{"formula": "PtAu", "sg": "R-3m", "xc": "DFT (LDA)", "volume [Å³/atom]": 15.7}
{"formula": "TiSnSe4", "sg": "C2/m", "case": "+2.4% biaxial strain in the (100) plane", "xc": "HSE06+D3(BJ)", "volume [Å³/atom]": 23.3}